{"compound": "Li2CuFeO4", "space_group": "I-4m2", "method": "DFT (r2SCAN)", "crystal density [g/cm^3]": 4.75, "energy above the convex hull of competing phases [meV per atom]": 37, "energy of cohesion [eV/atom]": 4.46}
{"compound": "Co2O(SO4)", "space_group": "C2/m", "method": "DFT (r2SCAN)", "crystal density [g/cm^3]": 4.29, "energy above the convex hull of competing phases [meV per atom]": 105, "energy of cohesion [eV/atom]": 4.60}
{"compound": "RbMnCrTe2", "space_group": "I-4m2", "method": "DFT (r2SCAN)", "crystal density [g/cm^3]": 4.93, "energy above the convex hull of competing phases [meV per atom]": 14, "energy of cohesion [eV/atom]": 3.16}
{"compound": "KPrGeSe4", "space_group": "P21", "method": "DFT (PBE)", "crystal density [g/cm^3]": 4.32, "energy above the convex hull of competing phases [meV per atom]": -19}
{"compound": "PdP2", "space_group": "C2/c", "method": "DFT (r2SCAN)", "crystal density [g/cm^3]": 5.47, "energy above the convex hull of competing phases [meV per atom]": 47, "energy of cohesion [eV/atom]": 4.07, "measured": "PdP2 (monoclinic, C2/c): density 5.631 g/cm³ (single crystal, X-ray density, single-crystal X-ray diffraction)"}
{"compound": "Mg2Mn3Ge3", "space_group": "P63/mcm", "method": "DFT (r2SCAN)", "crystal density [g/cm^3]": 5.03, "energy above the convex hull of competing phases [meV per atom]": 165, "energy of cohesion [eV/atom]": 3.19, "DOS at EF [per eV per atom]": 0.29}
{"compound": "CsW2Cl7", "space_group": "P42/mmc", "method": "r²SCAN+U", "crystal density [g/cm^3]": 4.68}
{"compound": "VSiF6", "space_group": "Fm-3m", "method": "r²SCAN+U", "crystal density [g/cm^3]": 3.00}